| crystal | case | method | remark | nuclear quadrupole coupling constant C_Q of ¹⁷O [MHz] |
|---|---|---|---|---|
| amorphous InGaZnO₄ | O atom (bonded to 1 In, 2 Ga and 1 Zn; 4.00 Å from the defect) at interstitial H (charge -1; as a hydroxyl; nearest metals Zn at 2.3 Å, Ga at 2.3 Å, Ga at 2.5 Å, Ga at 2.6 Å and Zn at 2.9 Å) | HSE06 on r²SCAN geometries | such values missed their lab check; a learned potential made the glass; it may ionize in a larger cell; metals trap two of the electrons, and in HSE06 such forms are almost never as stable as charge +1 | -4.06 |